Task: estimate the DFT (PBEsol) result for SnCdCu$_2$Se$_3$S (space group Cm).
Answer: S-wave velocity of the polycrystalline material 1.994 km s⁻¹ and θ$_D$ from elastic constants 234.2 K

Task: estimate the DFT (PBEsol) result for Ta2Ti3CN4 (space group P3m1).
Answer: S-wave velocity of the polycrystalline material 3.674 km s⁻¹ and θ$_D$ from elastic constants 564.5 K

Task: estimate the hybrid DFT (HSE06) result for ordered Sn$_{0.5}$Si$_{2.5}$C (space group Amm2).
Answer: S-wave velocity of the polycrystalline material 3.534 km s⁻¹ and θ$_D$ from elastic constants 470.6 K

Task: estimate the DFT (PBEsol) result for Cs$_2$TeBr$_4$I$_2$ (space group I4/mmm).
Answer: S-wave velocity of the polycrystalline material 1.133 km s⁻¹ and θ$_D$ from elastic constants 111.3 K

Task: estimate the DFT (PBEsol) result for CuHg2ScTe4 (space group Cm).
Answer: S-wave velocity of the polycrystalline material 1.189 km s⁻¹ and θ$_D$ from elastic constants 126.6 K

Task: estimate the hybrid DFT (HSE06) result for AlFeCo$_2$ (space group P4/mmm).
Answer: S-wave velocity of the polycrystalline material 4.032 km s⁻¹ and θ$_D$ from elastic constants 582.0 K

Q: What does HSE12+SOC give for Bi$_2$SrBa$_3$O (space group Immm)?
A: The S-wave velocity of the polycrystalline material is 1.923 km s⁻¹ and the θ$_D$ from elastic constants is 193.0 K.

Q: What does DFT (PBEsol) give for MgCa$_2$Te$_2$S (space group Immm)?
A: The S-wave velocity of the polycrystalline material is 2.683 km s⁻¹ and the θ$_D$ from elastic constants is 296.3 K.

Task: estimate the PET-OMat-S (machine-learned potential) result for ordered Sr$_{0.75}$Ca$_{0.25}$Sb$_2$ (space group Cm).
Answer: S-wave velocity of the polycrystalline material 1.810 km s⁻¹ and θ$_D$ from elastic constants 189.1 K

Task: estimate the hybrid DFT (HSE06) result for ordered Cd$_{0.25}$Mg$_{0.75}$Te (space group Pmm2).
Answer: S-wave velocity of the polycrystalline material 1.804 km s⁻¹ and θ$_D$ from elastic constants 185.8 K

Task: estimate the DFT (PBEsol) result for InTlNa$_2$Br$_4$ (space group P2/m).
Answer: S-wave velocity of the polycrystalline material 1.355 km s⁻¹ and θ$_D$ from elastic constants 144.7 K

Q: What does PET-OMat-S (machine-learned potential) give for GaInCu$_2$SeS$_3$ (space group Cm)?
A: The S-wave velocity of the polycrystalline material is 2.433 km s⁻¹ and the θ$_D$ from elastic constants is 292.9 K.